Computed values

HISS run on O vacancy with added H and F near the interface of orthorhombic Hf0.5Zr0.5O2(100) on amorphous SiO2, within orthorhombic-phase Hf0.5Zr0.5O2 at a distance of 0.7 Å from interface 1 (remark: one site in one model; a lower state of another sort isn't counted; not checked against measurements) finished: passivation reaction energy (negative if exothermic) exchanging atoms with H2 molecules and F2 molecules (Fermi level at mid-gap of orthorhombic Hf0.5Zr0.5O2) = -5.46 eV, passivation reaction energy (negative if exothermic) from HF (Fermi level at mid-gap of orthorhombic Hf0.5Zr0.5O2) = -2.42 eV